TPSS predicts that Hf$_2$TiN$_2$ [R3m, rhombohedral] has a computed energy band gap of 0.00 eV.